Calculated properties

Crystal & Symmetry & Method & Remark & E_form [eV per atom] \\
\hline
Ga2NP & Cm & SCAN & doubtful: it includes the strain energy of another functional's geometry & -0.35 \\
BiGeScSe2Y3 & Pm, #6 & PET-OMat-S (machine-learned potential) & - & -1.30 \\
Cl4I2Na2Sn & I4/mmm, #139 & MACE-MPA-0 (machine-learned potential) & - & -1.19 \\
CoPt5 & Cmmm, #65 & LDA & doubtful: it includes the strain energy of another functional's geometry & -0.03 \\
S2Y & C2/m, #12 & r²SCAN & - & -2.04 \\
Al3BP4 & R3m & PET-MAD-S 1.6 (machine-learned potential) & - & -0.47 \\
Ca7In3O2 & Cmmm, #65 & r²SCAN & - & -1.42 \\
Bi2In3P & P4/mmm, #123 & MACE-MPA-0 (machine-learned potential) & doubtful: it relaxed to a cell whose proportions differ from the given one's by over 8% & 0.11 \\